DFT results

Al substituting for Si at the (011) twin boundary in MnP-type NiSi, 1.51 solute atoms per nm²
functional: DFT (r2SCAN)
remark: the solute's site lies off the boundary plane
d$_{min}$(Al-Ni): 2.38 Å
d$_{min}$(Al-Si): 2.63 Å
Bader charge q$_B$ of the Al impurity: 1.97 e
dilation normal to the GB plane relative to the clean GB: 0.02 Å